Simulation summary

Within PET-OMat-S (machine-learned potential), Ag5Cu3 (P4/mmm) (-1.5% uniaxial strain along [110]) (remark: without LO-TO splitting) is found to have a highest zone-center phonon frequency of 214 cm-1.
LiCaRuGa3 (R3m, rhombohedral) (+1.5% biaxial strain parallel to (0001), zero out-of-plane strain) was studied in r2SCAN meta-GGA (remark: without LO-TO splitting), where its highest zone-center phonon frequency equals 345 cm-1.
Within rVV10, CuSnS3 (R-3, rhombohedral) (-2.25% strain along [0001], no Poisson relaxation) (remark: without LO-TO splitting) is found to have a highest zone-center phonon frequency of 324 cm-1.
Within HSE06 hybrid DFT, Mg2CdZn2Te5 (I-4m2) (remark: without LO-TO splitting) is found to have a highest zone-center phonon frequency of 295 cm-1.
Ir2In2B (Immm, orthorhombic) was studied in MACE-MPA-0 (machine-learned potential) (remark: without LO-TO splitting), where its highest zone-center phonon frequency equals 522 cm-1.
Pt6Zn2N (P4/mmm, tetragonal) was studied in SevenNet-0 (machine-learned potential) (remark: doubtful: it relaxed to a cell whose proportions differ from the given one's by over 8%; without LO-TO splitting), where its highest zone-center phonon frequency equals 619 cm-1.
TiVWSi6 (Fmm2, orthorhombic) was studied in DFT (PBEsol) (remark: without LO-TO splitting), where its highest zone-center phonon frequency equals 399 cm-1.
Within MACE-MPA-0 (machine-learned potential), Na3Hg2In3Te8 (P-4, tetragonal) (under 1.5 GPa pressure) (remark: without LO-TO splitting) is found to have a highest zone-center phonon frequency of 201 cm-1.
Rb2ZnF4 (I4/mmm) (on the lattice of Rb2CdF4) was studied in r2SCAN meta-GGA (remark: doubtful: two programs disagree under PBEsol; without LO-TO splitting), where its highest zone-center phonon frequency equals 413 cm-1.
Within r2SCAN meta-GGA, Au3Zn2 (I4/mmm) (remark: without LO-TO splitting) is found to have a highest zone-center phonon frequency of 165 cm-1.
Within PET-OMAD-S (machine-learned potential), BaSe3 (Pc) (remark: doubtful; without LO-TO splitting) is found to have a highest zone-center phonon frequency of 255 cm-1.
Within DFT-LDA, H2As2ZrO6 (P-3m1, trigonal) (remark: without LO-TO splitting) is found to have a highest zone-center phonon frequency of 2250 cm-1.
Within DFT (PBEsol), Cs2HgGeSe4 (I-42m, tetragonal) (-2.4% [110] uniaxial strain) (remark: without LO-TO splitting) is found to have a highest zone-center phonon frequency of 263 cm-1.
Within DFT (PBEsol), Ga5P2As2Sb (R3m, rhombohedral) (-0.5% (10-10) biaxial strain) (remark: without LO-TO splitting) is found to have a highest zone-center phonon frequency of 362 cm-1.
Ta3CrMo2 (P4/mmm, tetragonal) was studied in PET-OMat-S (machine-learned potential) (remark: without LO-TO splitting), where its highest zone-center phonon frequency equals 255 cm-1.
MgSnPbTe3 (Imm2, orthorhombic) was studied in PET-OMAD-S (machine-learned potential) (remark: without LO-TO splitting), where its highest zone-center phonon frequency equals 184 cm-1.